DFT results

r²SCAN gives a Ga atom (bonded to 5 O; 3.93 Å from the defect) at an O vacancy (charge +2; the missing O was bonded to 2 Ga and 1 Zn; nearest metals Zn at 1.9 Å, Ga at 1.9 Å, Ga at 3.0 Å, Zn at 3.3 Å and Ga at 3.5 Å) in a-Ga-Zn-O (cation ratio Ga:Zn = 2:1) (remark: such values missed their lab check; a learned potential made the glass; the sign means little, as η is near 1) a ⁷¹Ga C_Q of -10.3 MHz and an EFG asymmetry parameter η of 0.97.